Q: What does EAM (force field) give for tetragonal ZrNi8 (I4/mmm, #139)?
A: The bulk modulus is 168 GPa.

Task: estimate the PET-OMat-S (machine-learned potential) result for tetragonal ScHfP2 (I4_1/amd, #141).
Answer: bulk modulus 119 GPa

Task: estimate the PET-MAD-S 1.6 (machine-learned potential) result for TaW3Mo4 (Immm).
Answer: bulk modulus 200 GPa

Task: estimate the PBEsol result for tetragonal AgCuAl2Se4 (I-42m, #121).
Answer: bulk modulus 68 GPa